According to r2SCAN+rVV10, KZnNpS3 [Cmcm] has an average electron effective mass of 0.48 m0.

According to r2SCAN+U, orthorhombic La3Ti4O12 [Pnma] has an average electron effective mass of 2.50 m0.

According to r2SCAN+U, rhombohedral BaMnF6 [R-3m] has an average electron effective mass of 3.70 m0.

According to r2SCAN+rVV10, triclinic C17H13ClN4O [P-1] has an average electron effective mass of 6.80 m0.

At the DFT-r2SCAN level, tetragonal CdAu2F8 [P4/mcc] shows an average electron effective mass of 1.60 m0.

At the DFT-r2SCAN level, MgRh2IrO6 [R3] shows an average electron effective mass of 35.00 m0.

At the DFT-r2SCAN level, PaVO4 [Cmmm] shows an average electron effective mass of 3.40 m0.

According to DFT-r2SCAN, rhombohedral Sr3Sc2(SeO3)6 [R-3c] has an average electron effective mass of 6.20 m0.

At the DFT-r2SCAN level, PbAl2O5 [Cmcm] shows an average electron effective mass of 0.40 m0.

At the r2SCAN+rVV10 level, C9H7BrCuN3O2 [P-1] shows an average electron effective mass of 5.40 m0.

At the r2SCAN+rVV10 level, tetragonal ordered CuGa0.5Al0.5Te2 [I-42m] shows an average electron effective mass of 0.21 m0.

According to DFT-r2SCAN, orthorhombic K2LiCuH4 [Fddd] has an average electron effective mass of 0.49 m0.

At the r2SCAN+U level, trigonal HgZnNiF6 [P-31c] shows an average electron effective mass of 0.49 m0.

According to r2SCAN+U, Cr2(SO4)3 [P21/c] has an average electron effective mass of 5.50 m0.

According to r2SCAN+rVV10, orthorhombic ErSeI [Pmmn] has an average electron effective mass of 0.74 m0.

At the r2SCAN+rVV10 level, monoclinic Cs3TlTh2Te6 [C2/m] shows an average electron effective mass of 0.77 m0.

At the r2SCAN+rVV10 level, KTlS4 [P1] shows an average electron effective mass of 0.28 m0.

According to r2SCAN+rVV10, rhombohedral K3MgIn3Cl8 [R-3m] has an average electron effective mass of 1.80 m0.

At the DFT-r2SCAN level, BaNb2Xe5F22 [Fmmm] shows an average electron effective mass of 1.70 m0.

At the r2SCAN+rVV10 level, SrS2 [C2/c] shows an average electron effective mass of 0.40 m0.

At the r2SCAN+rVV10 level, Lu2GeBr2 [R-3m] shows an average electron effective mass of 0.34 m0.

According to r2SCAN+rVV10, Cs2PrSmS4 [P2/m] has an average electron effective mass of 0.51 m0.

At the DFT-r2SCAN level, monoclinic Tl3Cu3V2S8 [C2] shows an average electron effective mass of 5.90 m0.

According to DFT-r2SCAN, orthorhombic SrCaZnAsP [Cmc21] has an average electron effective mass of 0.36 m0.

According to DFT-r2SCAN, tetragonal SnF2 [P42/mnm] has an average electron effective mass of 0.94 m0.

According to DFT-r2SCAN, monoclinic CaCuP4O12 [C2/c] has an average electron effective mass of 35.00 m0.

At the r2SCAN+rVV10 level, monoclinic In2Te2S [C2/m] shows an average electron effective mass of 0.40 m0.

At the r2SCAN+U+rVV10 level, cubic Cs2InVBr6 [Fm-3m] shows an average electron effective mass of 39.00 m0.

According to r2SCAN+U, monoclinic SrVSiO5 [C2/c] has an average electron effective mass of 2.10 m0.

At the DFT-r2SCAN level, Cs4Np3Si4O17 [C2/m] shows an average electron effective mass of 6.20 m0.

According to DFT-r2SCAN, cubic Rb2NaAsF6 [Fm-3m] has an average electron effective mass of 1.40 m0.

At the DFT-r2SCAN level, monoclinic Sm5DyN6 [C2/m] shows an average electron effective mass of 0.15 m0.